Simulation summary

LaNiRhSnAs (P4/nmm) by r2SCAN meta-GGA -> As 4s electron count per atom (filled states) 1.6, As 4s-band center vs. EF (occupied states) -11.45 eV, As 4p electron count per atom (filled states) 3.6, As 4p-band center vs. EF (occupied states) -3.85 eV
cubic Ac₂Pa₂O₇ (#227) by r2SCAN meta-GGA -> volume 16.5 Å³ per atom
hexagonal SrNiSb (#194) by r2SCAN+rVV10 -> bulk modulus B 64 GPa
HfGeAs (P4/nmm) by r2SCAN meta-GGA -> spectral position of the reflectivity minimum 720 nm, dip reflectivity R_dip 41 %